Calculated properties

Q: What does DFT-r2SCAN give for interstitial silver in ferroelectric LiTaO3 (remark: the guest may have taken a host atom's site)?
A: The silver Bader net charge at a total defect charge of +5 is 1.56 e, the silver Bader net charge at a total defect charge of +4 is 1.39 e, the silver Bader net charge at a total defect charge of +3 is 1.23 e, the silver Bader net charge at a total defect charge of +2 is 1.01 e and the silver Bader net charge at a total defect charge of +1 is 0.68 e.

Task: estimate the r2SCAN+rVV10 result for interstitial Ag in GaAlSb2 in P-4m2 (an ordered alloy).
Answer: silver Bader net charge at a total defect charge of +1 0.02 e